DFT results

With r2SCAN, we obtain for dilute-limit Sb incorporation in tetragonal Zr$_3$Si [P4$_2$/n, no. 86] an E$_{sol}$(Sb_Si) of -2.30 eV, a heat of solution of antimony on the silicon sublattice at the solubility limit of 0.13 eV, a volume change per Sb atom substituting for Si of 10.3 Å³ and a binding energy between a vacancy and substitutional antimony on the silicon site of -0.02 eV.